First-principles data

amorphous InGaZnO4 with a low mass density of 5.24 g cm⁻³, Zn atom (bonded to 4 O; 3.31 Å from the defect) at interstitial H (charge -1; as a hydroxyl; nearest metals Ga at 2.5 Å, Ga at 2.7 Å, In at 2.7 Å, Ga at 3.3 Å and Zn at 3.3 Å) / LAK on r2SCAN geometries (remark: such values missed their lab check; a learned potential made the glass; metals trap two of the electrons, and in HSE06 such forms are almost never as stable as charge +1; includes a lasting rearrangement of the glass) / ⁶⁷Zn quadrupolar coupling constant C_Q 21.1 MHz